Simulation summary

vdW-DF2 gives In₄La₃Zn₂ (space group C2/m) a density of states within about 0.2 eV of the Fermi level of 0.722 states/eV per atom.

HSE predicts that CoGaAl2 (space group Cmcm) has a density of states within about 0.2 eV of the Fermi level of 0.232 states/eV per atom.

r²SCAN predicts that Ni5Cu (space group P-6m2) (+0.75% biaxial strain in the (0001) plane) has a density of states within about 0.2 eV of the Fermi level of 1.222 states/eV per atom, a spin polarisation near the Fermi level of -75.77 %, a largest spin moment on one atom of 0.774 μB, an orbital moment of the most magnetic element of 0.053 μB, an energy relative to the unstrained cell of 1.471 meV/atom and a mean in-plane stress, positive in tension of 3.016 GPa.

GGA-PBEsol predicts that As₂CaCu₄ (space group R3̄m) has a density of states within about 0.2 eV of the Fermi level of 0.215 states/eV per atom.

WC predicts that Au₃Mg₄ (space group I4/mmm) (+3.6% biaxial strain in the (110) plane) has a density of states within about 0.2 eV of the Fermi level of 0.322 states/eV per atom.

HSE predicts that C₄MoNb₃ (space group I4/mmm) has a density of states within about 0.2 eV of the Fermi level of 0.343 states/eV per atom, a shear modulus (Hill average) of 217.2 GPa, a Young's modulus (Hill average) of 537.2 GPa, an elastic constant C11 of 690.2 GPa, an elastic constant C12 of 185.8 GPa and an elastic constant C13 of 146.1 GPa.

GGA-PBEsol gives SnSe (space group P63/mmc) a density of states within about 0.2 eV of the Fermi level of 0.212 states/eV per atom, a mean Fermi velocity of 6.804 10⁵ m/s and an energy relative to the I4/mmm structure of 12.85 meV/atom.

GGA-PBEsol gives AgCuNi₈ (space group P4/m) (on the lattice of Pt8CuAg) a density of states within about 0.2 eV of the Fermi level of 1.903 states/eV per atom, a spin polarisation near the Fermi level of -76.89 % and a largest spin moment on one atom of 0.703 μB.